DFT results

Formula; Space group; System; Functional; Remark; Net spin on the atom (in its Voronoi cell) [electrons]
4H-SiC; -; Rh substitutional on Si (RhSi), 4H polytype, charge -2, spin 3/2, on the hexagonal site of Si, about C3v symmetry, nucleus: Rh with 4 C at 2.07 to 2.09 Å, part of the defect and with the most spin; PBEsol on HSE06 geometries; -; 1.139
monoclinic HfO2; P21/c; Zr on Hf's site next to a vacancy of O, charge -1, spin 1/2, on the O site with 4 Hf at a mean 2.20 Å, about C1 symmetry, nucleus: Hf with 7 O at 2.05 to 2.26 Å, 3.41 Å from the atom with the most spin; r2SCAN on HSE06 geometries; -; 0.004
HfZrO4; Pc; Ta on Hf's site next to a vacancy of O, polar orthorhombic phase, Hf and Zr in alternate (001) planes, charge -2, spin 1/2, on the O site with 1 Hf and 2 Zr at a mean 2.11 Å, about C1 symmetry, nucleus: Hf with 7 O at 2.05 to 2.27 Å, 3.45 Å from the atom with the most spin; DD-PBE0 on HSE06 geometries; -; 0.001
Si; -; complex formed by Ni in an interstitial position and a substitutional Se atom (Ni_i–Se_Si), charge +1, spin 1/2, about Cs symmetry, nucleus: Si with 3 Si at 2.33 to 2.34 Å and 1 Se at 2.49 Å, with the most spin; r2SCAN on HSE06 geometries; probably depends on the cell's size; 0.134